First-principles data

## adsorbate-free Si(001)-(2x1), band of the Ge-Si stretch of SiH2 bonded to Ge and Si (mixed with the motion of the slab's own bonds; one mode per cell) at the reacting site after the step Si2H6(g) → Si2H5* + H* (at the two atoms of one dimer (bare Si and bare Ge)), cell covering 2.4 square nanometres
rev-vdW-DF2 results
remark: the product may have lower forms
harmonic wavenumber: 328 1/cm